DFT results

We ran rVV10 on In2GaTeSe2 [P3m1] (-0.8% uniaxial strain along [11-20]) and found that its volume is 30.8 Å³ per atom.

We ran r2SCAN-L on CsRb3S2 [P-4m2] and found that its formation energy from the elements is -1.17 eV atom⁻¹.

When ZrTa2Ru6In3 [Cmmm] is calculated with r2SCAN+SOC, the formation energy from the elements is -0.45 eV atom⁻¹.

When In2O3 [Pbcn] (-1.5% uniaxial strain along [010]) is calculated with PBEsol (remark: doubtful), the mean high-frequency relative permittivity is 5.395 and the mean long-wavelength refractive index is 2.323. Measurements on unstrained In2O3 (Ia-3) find a refractive index of 1.95 (at 1250 nm). Measurements on unstrained In2O3 (bixbyite, Ia-3) find an electronic permittivity of 4.6.

We ran vdW-DF2 on Ni2GaZn [P63/mmc] and found that its volume is 14.5 Å³ per atom.

We ran SevenNet-l3i5 (machine-learned potential) on Cu2Co2PtNi [P4/mmm] (+0.5% biaxial strain in the (001) plane) and found that its volume is 12.2 Å³ per atom.

When ScRhGa5 [P4/mmm] is calculated with PBEsol, the volume is 16.5 Å³ per atom.

When hafnium monosulfide (HfS) [P63/mmc] (on the lattice of TiS) is calculated with r²SCAN, the electronic density of states near the Fermi level (within about 0.2 eV) is 0.392 states/eV per atom, the average vF is 4.689 10⁵ m/s, the direction-averaged Drude plasma frequency is 4.706 eV, the intraband plasma energy for polarisation parallel to the basal plane is 4.687 eV, the Drude plasma energy ħω_p along the c axis is 4.744 eV and the mean ρ0 × λ over crystal directions is 13.39 10⁻¹⁶ Ω m².

When titanite-type CaGe2O5 [C2/c] (+2% biaxial strain in the (001) plane) is calculated with r²SCAN, the minimum optical phonon frequency ω_min at the Γ point (imaginary modes negative) is 88.18 cm-1, the mean high-frequency relative permittivity is 3.550 and the mean long-wavelength refractive index is 1.884.

When ZrSbSe [Immm] is calculated with r²SCAN (remark: without LO-TO splitting), the top zone-centre optical mode is 243 cm-1.

When cubic calcium ferrate(IV) is calculated with PET-OMat-S (machine-learned potential) (remark: without LO-TO splitting), the top zone-centre optical mode is 597 cm-1.

When Ni5ZnAl2 [Cmmm] is calculated with PBEsol (remark: without LO-TO splitting), the top zone-centre optical mode is 339 cm-1.

When Be2Zn2Te3S [Pm] is calculated with r2SCAN+SOC, the formation energy from the elements is -0.58 eV atom⁻¹.

We ran SevenNet-0 (machine-learned potential) on Pd3Cu5 [Cmmm] (+0.8% uniaxial strain along [001]) and found that its volume is 13.4 Å³ per atom.

When Mg3Mn3Se4Te2 [P3m1] (+2% biaxial strain in the (0001) plane) is calculated with PBEsol (remark: not the ground state), the minimum optical phonon frequency ω_min at the Γ point (imaginary modes negative) is 22.31 cm-1.

We ran HSE06 on Si5Ge [P3m1] and found that its computed band-gap energy is 1.07 eV.